Simulation summary

Within DFT-r2SCAN, a S-for-Se substitution (next to 4 Sr and 2 Y) in Se5 Sr4 Y1 (space group I4/m) (1 of 15 replaced) is found to have a lattice parameter a of 9.690 angstrom, a c-axis length of 6.135 angstrom, an average distance from the impurity site to the 6 nearest atoms of 2.996 angstrom and a ΔV/V (per-atom volumes) of -0.672 %. A Pb-for-In substitution in indium monotelluride (space group Fm3̄m) (1 of 16 replaced) was studied in DFT-r2SCAN, where its lattice parameter a equals 6.250 angstrom, its average distance from the impurity site to the 6 nearest atoms equals 3.183 angstrom and its ΔV/V (per-atom volumes) equals 1.064 %. A Sr-for-Cs substitution in Cs2 H6 In1 Na1 (space group Fm3̄m) (1 of 8 replaced) was studied in DFT-r2SCAN, where its lattice parameter a equals 8.797 angstrom, its average distance from the impurity site to the 12 nearest atoms equals 2.888 angstrom and its ΔV/V (per-atom volumes) equals -1.928 %. Within DFT-r2SCAN, a Cs-for-K substitution (site 3 of 3) in K3 Na1 Sn2 Zn2 (space group Pm) (1 of 12 replaced) is found to have a lattice parameter a of 6.470 angstrom, a b of 6.094 angstrom, a c-axis length of 7.105 angstrom, an average distance from the impurity site to the 14 nearest atoms of 3.899 angstrom and a ΔV/V (per-atom volumes) of 1.472 %. Ca3Bi2Sb (space group P-31m) was studied in DFT-r2SCAN, where its lattice parameter a equals 8.372 angstrom and its c-axis length equals 6.749 angstrom. Within DFT-r2SCAN, Na2PbI4 (space group Cmmm) is found to have a lattice parameter a of 9.139 angstrom, a b of 13.03 angstrom and a c-axis length of 4.599 angstrom. Sn substituting for Ge (site 2 of 2) in Co2Ge3O8 (space group C2/m) (1 in 6) was studied in DFT-r2SCAN, where its lattice parameter a equals 9.712 angstrom, its b equals 5.839 angstrom, its c-axis length equals 4.962 angstrom, its average distance from the impurity site to the 6 nearest atoms equals 2.054 angstrom and its ΔV/V (per-atom volumes) equals 2.902 %. Within DFT-r2SCAN, As2 Ni5 (space group Ibam) is found to have a lattice parameter a of 5.847 angstrom, a b of 11.22 angstrom, a c-axis length of 4.978 angstrom, a D_calc of 9.014 g cm⁻³, a mean nearest-neighbour distance of 2.339 angstrom and a shortest interatomic distance d_min of 2.321 angstrom.